DFT results

* Ir<sub>6</sub>TaZr (space group #225): r2SCAN meta-GGA net moment 0.0 μB/atom
* Au<sub>3</sub>K<sub>3</sub>Sb<sub>2</sub> (space group #166): r2SCAN+rVV10 net moment 0.0 μB/atom
* K<sub>2</sub>TeSe (space group #156): r2SCAN+rVV10 net moment 0.0 μB/atom
* KH<sub>3</sub>PO<sub>4</sub>Cl (space group #143): r2SCAN meta-GGA net moment 0.0 μB/atom
* Fr6Te2BrCl (space group P4mm): r2SCAN+rVV10 net moment 0.0 μB/atom
* RuFeMn<sub>2</sub>O<sub>6</sub> (space group #146): r2SCAN+U net moment 0.2 μB/atom
* NbK<sub>3</sub>Se<sub>4</sub> (space group #114): DFT (PBE) net moment 0.0 μB/atom
* MoNaO<sub>2</sub> (space group #166): r2SCAN+U net moment 0.0 μB/atom
* TaUBiO<sub>6</sub> (space group #2): r2SCAN meta-GGA (remark: the magnetic order is undecided) net moment 0.2 μB/atom
* Mn2As (space group P4/nmm): r2SCAN+rVV10 net moment 0.3 μB/atom
* CoPtO4 (space group Fdd2): r2SCAN meta-GGA net moment 0.2 μB/atom
* Hg<sub>3</sub>Tl<sub>2</sub>S<sub>4</sub> (space group #160): DFT (PBEsol) net moment 0.0 μB/atom